Simulation summary

The (110) surface of ScPtAgIn (space group F-43m) (11.6 Å film) was studied in TM, where its E_vac − EF equals 4.2 eV. Al substituting for Nb in fergusonite YNbO4 (space group C2/c) (1 in 4) was studied in BLYP, where its total magnetic moment per cell equals 2 μ_B and its maximum site-projected spin moment equals 0.582 μ_B. Within PBEsol, a substitutional titanium impurity at the hafnium site in Zr6HfSc (space group Amm2) (1-in-4 replacement) is found to have a substitution energy of 0.2 eV. InRu4Sc5 (space group P4/mmm) was studied in PBEsol, where its average DOS within approximately ±0.2 eV of the Fermi level equals 0.625 states/eV per atom.